NaLaSn₂O₆ (Imm2), at 12 gigapascals
functional: MACE-MPA-0 (machine-learned potential)
enthalpy with the P4/mmm phase taken as zero: -60.06 meV per atom